Simulation summary

Task: estimate the r2SCAN meta-GGA result for Li5MgIn2 [R-3m].
Answer: ρλ product 11.7 10⁻¹⁶ Ω m², (ρλ)_min (best transport axis) 11.2 10⁻¹⁶ Ω m², ρλ figure of merit along the least favorable axis 12.8 10⁻¹⁶ Ω m² and net transport spin polarization along the majority-spin direction 0.00 %

Task: estimate the r2SCAN meta-GGA result for ScNiGe [Pnma].
Answer: ρλ product 16.9 10⁻¹⁶ Ω m², (ρλ)_min (best transport axis) 10.6 10⁻¹⁶ Ω m², ρλ figure of merit along the least favorable axis 30.7 10⁻¹⁶ Ω m² and net transport spin polarization along the majority-spin direction 0.00 %

Task: estimate the r2SCAN meta-GGA result for FePt8 [I4/mmm].
Answer: ρλ product 7.4 10⁻¹⁶ Ω m², (ρλ)_min (best transport axis) 6.9 10⁻¹⁶ Ω m², ρλ figure of merit along the least favorable axis 7.7 10⁻¹⁶ Ω m² and net transport spin polarization along the majority-spin direction 14 %

Q: What does r2SCAN meta-GGA give for InTi4N3 [P63/mmc]?
A: The ρλ product is 45.7 10⁻¹⁶ Ω m², the (ρλ)_min (best transport axis) is 37.3 10⁻¹⁶ Ω m², the ρλ figure of merit along the least favorable axis is 51.6 10⁻¹⁶ Ω m² and the net transport spin polarization along the majority-spin direction is 0.00 %.